formula & system & theory & remark & result \\
\hline
Lu-doped wurtzite AlN with Lu on 16.7% of cation sites & (0001) film, equibiaxial strain -2%, one SQS realization (Al40Lu8N48), lowest unconstrained path found for polarization switching in 48 f.u. & r2SCAN+rVV10 & - & cell volume per cation at the saddle point 22.60 Å³; c/a ratio in the transition-state geometry 1.681; calculated energy band gap (at the transition state) 3.6 eV \\
zinc blende Al0.67Sc0.33N doped with 12.5% Y on the cation sites & fully relaxed Al26Sc16Y6N48 supercell, one special quasi-random structure & r2SCAN+rVV10 & - & volume/cation 24.93 Å³ \\
Y-doped wurtzite AlN with Y on 16.7% of cation sites & (0001) layer biaxially strained by 0%, one Al40Y8N48 quasirandom cell, no configurational averaging & r2SCAN+rVV10 & - & volume/cation 22.84 Å³; ratio of the c to the a lattice parameter 1.574; ⟨u⟩ 0.3868; mean in-plane stress (tensile positive) 0.0 GPa \\
t-phase Hf0.5Zr0.5O2 (space group P42/nmc) with 25 cation% Ge & fully relaxed Hf12Zr12Ge8O64 supercell, one special quasi-random structure & r2SCAN+rVV10 & the tetragonal cell is distorted, and is tetragonal only on average & volume/cation 32.79 Å³ \\
sphalerite-structure AlN:(Zn,Si) with 16.7 at.% Zn and 16.7 at.% Si relative to all cations & fully relaxed Al32Zn8Si8N48 supercell, one special quasi-random structure & r2SCAN+rVV10 & - & volume/cation 20.74 Å³ \\
polar Pca2₁ Hf0.5Zr0.5O2 with cation-site fractions of 6.25% Lu and 6.25% Ta & fully relaxed, one Hf14Zr14Lu2Ta2O64 SQS, lowest unconstrained polarization switching pathway found for 32 f.u. & r2SCAN+rVV10 & - & cell volume per cation at the saddle point 33.61 Å³; calculated energy band gap (at the transition state) 4.3 eV \\
Ca/Ge co-substituted wurtzite GaN with cation-site fractions of 16.7% Ca and 16.7% Ge & stress-free, one Ga32Ca8Ge8N48 SQS, homogeneous ferroelectric reversal along the path through the layered-hexagonal nonpolar reference & r2SCAN+rVV10 & - & cell volume per cation at the saddle point 23.48 Å³; c/a ratio in the transition-state geometry 1.351; calculated energy band gap (at the transition state) 1.1 eV \\
germanium-doped Hf0.5Zr0.5O2 in the polar Pca2_1 phase, Ge on 6.25% of cation sites & (001) layer biaxially strained by -3%, one Hf15Zr15Ge2O64 quasirandom cell, no configurational averaging & r2SCAN+rVV10 & - & volume/cation 32.15 Å³; mean displacement of the anions along the polar axis from the cubic fluorite positions 0.284 Å; mean in-plane stress (tensile positive) -13.3 GPa \\
monoclinic (P21/c) Hf0.5Zr0.5O2 with uncompensated vacancies on 1.56% of the O sites & clamped to the polar phase's (001) plane at 0% biaxial strain, in its own lowest orientation, one quasi-random Hf16Zr16O63 cell & r2SCAN+rVV10 & - & volume/cation 34.31 Å³; mean in-plane stress (tensile positive) -0.8 GPa \\
vacancy-compensated Sc-doped Pca2₁ Hf0.5Zr0.5O2, Sc on 6.25% of cation sites and vacancies on 1.56% of O sites & (111) layer biaxially strained by -3%, one Hf15Zr15Sc2O63 quasirandom cell, no configurational averaging & r2SCAN+rVV10 & - & volume/cation 32.38 Å³; mean displacement of the anions along the polar axis from the cubic fluorite positions 0.284 Å; mean in-plane stress (tensile positive) -13.0 GPa \\
polar o-phase Hf0.5Zr0.5O2 (Pca2_1) doped with Sc on 6.25% of cation sites, with 1.56% of the O sites vacant for charge compensation and a further 3.12% vacant uncompensated & fully relaxed, one Hf15Zr15Sc2O61 SQS, uniform switching through the tetragonal P4_2/nmc structure & r2SCAN+rVV10 & - & cell volume per cation at the saddle point 33.37 Å³; calculated energy band gap (at the transition state) 1.4 eV \\
Sr:HfO2 in the antipolar Pbca phase, 3.12 cation% Sr, with compensating V_O on 1.56% of O sites & Hf31SrO63 SQS supercell, one configuration, matched to the polar phase's (111) plane at -3% biaxial strain, own lowest-energy orientation & r2SCAN+rVV10 & - & volume/cation 32.11 Å³; mean in-plane stress (tensile positive) -12.1 GPa \\